Calculated properties

orthorhombic AuLiTe2Tl2 (space group Ibam, #72) by r²SCAN+rVV10 => mean net atomic charge of Li from Bader analysis 0.88 e, mean net atomic charge of Tl from Bader analysis 0.43 e, mean net atomic charge of Au from Bader analysis -0.26 e, mean net atomic charge of Te from Bader analysis -0.74 e
monoclinic In2PuSe4Y (space group P2/m, #10) by r²SCAN+rVV10 => mean net atomic charge of Y from Bader analysis 1.93 e, mean net atomic charge of In from Bader analysis 0.64 e, mean net atomic charge of Pu from Bader analysis 1.69 e, mean net atomic charge of Se from Bader analysis -1.22 e
monoclinic C6H7N3O (space group C2/c, #15) by r²SCAN+rVV10 => mean net atomic charge of C from Bader analysis 0.42 e, mean net atomic charge of H from Bader analysis 0.24 e, mean net atomic charge of O from Bader analysis -1.26 e, mean net atomic charge of N from Bader analysis -0.99 e
tetragonal FeMnP2Y (space group I-4m2, #119) by DFT (r2SCAN) => mean net atomic charge of Y from Bader analysis 1.70 e, mean net atomic charge of Mn from Bader analysis 0.52 e, mean net atomic charge of Fe from Bader analysis 0.22 e, mean net atomic charge of P from Bader analysis -1.22 e
monoclinic Br6K2Rb3Tl (space group C2/m, #12) by r²SCAN+rVV10 => mean net atomic charge of Rb from Bader analysis 0.83 e, mean net atomic charge of K from Bader analysis 0.84 e, mean net atomic charge of Tl from Bader analysis 0.67 e, mean net atomic charge of Br from Bader analysis -0.81 e
Rb3PdF5 (space group P4/mbm) by DFT (r2SCAN) => mean net atomic charge of Rb from Bader analysis 0.90 e, mean net atomic charge of Pd from Bader analysis 1.04 e, mean net atomic charge of F from Bader analysis -0.75 e
CaY2HfO6 (space group R3) by DFT (r2SCAN) => mean net atomic charge of Ca from Bader analysis 1.58 e, mean net atomic charge of Y from Bader analysis 2.22 e, mean net atomic charge of Hf from Bader analysis 2.66 e, mean net atomic charge of O from Bader analysis -1.45 e
triclinic C24H20N4O4 (space group P-1, #2) by r²SCAN+rVV10 => mean net atomic charge of C from Bader analysis 0.29 e, mean net atomic charge of H from Bader analysis 0.18 e, mean net atomic charge of O from Bader analysis -1.27 e, mean net atomic charge of N from Bader analysis -1.37 e
trigonal In7Sr2 (space group P-3m1, #164) by DFT (r2SCAN) => mean net atomic charge of Sr from Bader analysis 1.35 e, mean net atomic charge of In from Bader analysis -0.38 e
hexagonal Fe12P7Zr2 (space group P-6, #174) by DFT (r2SCAN) => mean net atomic charge of Zr from Bader analysis 1.75 e, mean net atomic charge of Fe from Bader analysis 0.25 e, mean net atomic charge of P from Bader analysis -0.93 e
ZnAl4O7 (space group C2/c) by DFT (r2SCAN) => mean net atomic charge of Zn from Bader analysis 1.37 e, mean net atomic charge of Al from Bader analysis 2.57 e, mean net atomic charge of O from Bader analysis -1.67 e
monoclinic Br5CuRbY (space group C2/c, #15) by r²SCAN+rVV10 => mean net atomic charge of Rb from Bader analysis 0.86 e, mean net atomic charge of Y from Bader analysis 2.08 e, mean net atomic charge of Cu from Bader analysis 0.57 e, mean net atomic charge of Br from Bader analysis -0.70 e
cubic Fe7Zn (space group Fm-3m, #225) by DFT (r2SCAN) => mean net atomic charge of Fe from Bader analysis 0.02 e, mean net atomic charge of Zn from Bader analysis -0.11 e
tetragonal AuNi2Ta (space group I-4m2, #119) by DFT (r2SCAN) => mean net atomic charge of Ta from Bader analysis 1.45 e, mean net atomic charge of Ni from Bader analysis -0.24 e, mean net atomic charge of Au from Bader analysis -0.97 e
monoclinic Cl7Rb3U (space group Cm, #8) by r²SCAN+U => mean net atomic charge of Rb from Bader analysis 0.88 e, mean net atomic charge of U from Bader analysis 2.47 e, mean net atomic charge of Cl from Bader analysis -0.73 e
tetragonal Mo2O7Y2 (space group I41/a, #88) by r²SCAN+U => mean net atomic charge of Y from Bader analysis 2.28 e, mean net atomic charge of Mo from Bader analysis 2.37 e, mean net atomic charge of O from Bader analysis -1.33 e
(XeF2)(N2O4) (space group P-1) by r²SCAN+rVV10 => mean net atomic charge of Xe from Bader analysis 1.26 e, mean net atomic charge of N from Bader analysis 0.77 e, mean net atomic charge of O from Bader analysis -0.39 e, mean net atomic charge of F from Bader analysis -0.62 e
trigonal AlW2 (space group P-3m1, #164) by DFT (r2SCAN) => mean net atomic charge of W from Bader analysis -0.70 e, mean net atomic charge of Al from Bader analysis 1.40 e
orthorhombic TiZnZr4 (space group Cmmm, #65) by DFT (r2SCAN) => mean net atomic charge of Zr from Bader analysis 0.41 e, mean net atomic charge of Ti from Bader analysis -0.03 e, mean net atomic charge of Zn from Bader analysis -1.38 e
hexagonal Al3Ca2Ru (space group P63/mmc, #194) by DFT (r2SCAN) => mean net atomic charge of Ca from Bader analysis 1.29 e, mean net atomic charge of Ru from Bader analysis -3.10 e, mean net atomic charge of Al from Bader analysis 0.17 e
rhombohedral Mg2O6WZn (space group R3, #146) by DFT (r2SCAN) => mean net atomic charge of Mg from Bader analysis 1.76 e, mean net atomic charge of Zn from Bader analysis 1.36 e, mean net atomic charge of W from Bader analysis 3.12 e, mean net atomic charge of O from Bader analysis -1.34 e
monoclinic Cu2La8Rh (space group C2/m, #12) by DFT (r2SCAN) => mean net atomic charge of La from Bader analysis 0.69 e, mean net atomic charge of Rh from Bader analysis -2.16 e, mean net atomic charge of Cu from Bader analysis -1.69 e
tetragonal Au2Cl8Pb (space group I422, #97) by r²SCAN+rVV10 => mean net atomic charge of Pb from Bader analysis 1.37 e, mean net atomic charge of Au from Bader analysis 0.87 e, mean net atomic charge of Cl from Bader analysis -0.39 e
monoclinic C15H18ClF2NO (space group C2, #5) by r²SCAN+rVV10 => mean net atomic charge of C from Bader analysis 0.18 e, mean net atomic charge of H from Bader analysis 0.09 e, mean net atomic charge of O from Bader analysis -1.11 e, mean net atomic charge of N from Bader analysis -1.07 e, mean net atomic charge of Cl from Bader analysis -0.77 e, mean net atomic charge of F from Bader analysis -0.68 e
orthorhombic HfInTiZn2 (space group Amm2, #38) by DFT (r2SCAN) => mean net atomic charge of Hf from Bader analysis 1.10 e, mean net atomic charge of Ti from Bader analysis 1.08 e, mean net atomic charge of Zn from Bader analysis -0.71 e, mean net atomic charge of In from Bader analysis -0.77 e
tetragonal AlPdRhZr (space group I-4m2, #119) by DFT (r2SCAN) => mean net atomic charge of Zr from Bader analysis 1.65 e, mean net atomic charge of Rh from Bader analysis -1.55 e, mean net atomic charge of Pd from Bader analysis -1.25 e, mean net atomic charge of Al from Bader analysis 1.15 e
tetragonal Cl4Cs2I2Pd (space group I4/mmm, #139) by r²SCAN+rVV10 => mean net atomic charge of Cs from Bader analysis 0.87 e, mean net atomic charge of Pd from Bader analysis 0.69 e, mean net atomic charge of I from Bader analysis -0.09 e, mean net atomic charge of Cl from Bader analysis -0.56 e
Pd12Pt3Ag (space group P4/mmm) by DFT (r2SCAN) => mean net atomic charge of Pd from Bader analysis 0.04 e, mean net atomic charge of Pt from Bader analysis -0.22 e, mean net atomic charge of Ag from Bader analysis 0.14 e
tetragonal B2FeNb2 (space group P4/mbm, #127) by DFT (r2SCAN) => mean net atomic charge of Nb from Bader analysis 1.25 e, mean net atomic charge of Fe from Bader analysis -0.09 e, mean net atomic charge of B from Bader analysis -1.21 e
cubic Co9Se8 (space group Fm-3m, #225) by DFT (r2SCAN) => mean net atomic charge of Co from Bader analysis 0.44 e, mean net atomic charge of Se from Bader analysis -0.50 e
AuNpI6 (space group C2/m) by r²SCAN+rVV10 => mean net atomic charge of Au from Bader analysis 0.18 e, mean net atomic charge of Np from Bader analysis 1.87 e, mean net atomic charge of I from Bader analysis -0.34 e
rhombohedral Ag2La2Zn15 (space group R-3m, #166) by DFT (r2SCAN) => mean net atomic charge of La from Bader analysis 1.42 e, mean net atomic charge of Ag from Bader analysis -0.38 e, mean net atomic charge of Zn from Bader analysis -0.14 e